Calculated properties

formula; symmetry; case; method; ⟨d_NN⟩ for Te [angstrom]
La2O2STe; #39; 2 + 2 superlattice; r2SCAN; 2.438